DFT results

Sb-for-Si substitution at plane 2, site 4 (4-fold coordinated by Si) in a-Pt0.50Si0.50-on-Si contact sample 3 / PET-MAD (a learned potential, unrelaxed) / segregation energy ΔE_seg vs. bulk -0.469 eV
insertion reaction of AlH with the H3Si–PH2 σ bond / OrbMol (a learned potential, on PBE0 structures) / well depth of the reactant complex 6.24 kJ/mol / insertion barrier relative to separated reactants 126.33 kJ/mol / ΔE_rxn -123.99 kJ/mol